Simulation summary

[DFT (r2SCAN)] Hf6Zr3N (space group Cmc21), (130) surface: workfunction = 3.14 eV
[r2SCAN+rVV10] CuPtSbS2 (space group Pnma), (101) surface plane: workfunction = 5.40 eV
[DFT (r2SCAN)] Pt2MnSi (space group Pnma), (101) surface plane: workfunction = 4.53 eV
[DFT (r2SCAN)] NaNi4As3 (space group P4/mmm), (101) surface plane, no spin: workfunction = 4.54 eV
[DFT (r2SCAN)] GeV2O6 (space group P4_2/mnm), (110) surface plane: workfunction = 5.46 eV
[DFT-PBEsol] Ta5Ru6Rh (space group Immm), (112) surface plane: workfunction = 4.44 eV
[DFT-PBEsol] LuRuB2 (space group Pnma), (100) surface plane: workfunction = 2.99 eV
[DFT (r2SCAN)] Fe2CuGe2 (space group Pmma), (012) surface plane: workfunction = 4.65 eV
[DFT (r2SCAN)] Mg2AgAl (space group Fm-3m), (110) surface plane: workfunction = 3.97 eV
[DFT (r2SCAN)] ScAsS (space group P4/nmm), (110) surface plane: workfunction = 4.47 eV
[r2SCAN+rVV10] Sc3TlN (space group Pm-3m), (110) surface plane: workfunction = 2.92 eV
[r2SCAN+rVV10] ZrTiPd (space group P4/nmm), (110) surface plane: workfunction = 3.95 eV